Computed values

Calculations on B segregated at the Σ7 (321)[-111] symmetric tilt grain boundary in fcc Ir (substituting for Ir on the boundary plane, one solute atom per 0.83 nm²) with r2SCAN (remark: this method missed its lab check) yield a solute segregation energy, referenced to an interstitial site in bulk Ir (negative values favour segregation) of -0.68 eV.

With r²SCAN+rVV10, we obtain for B at the coincidence interface of Ir(111) with two sheets of graphene (substituting on the most open Ir site, one solute atom per 0.83 nm², matched at 13:16 surface cells, rotated by 13.9°, graphene strained by -0.5% and -0.5%) (remark: not checked against measurements; an idealized interface, with no sites tried inside the graphene; the solute relaxes over 1 Å off that site) a solute segregation energy, referenced to an interstitial site in bulk Ir (negative values favour segregation) of 0.08 eV.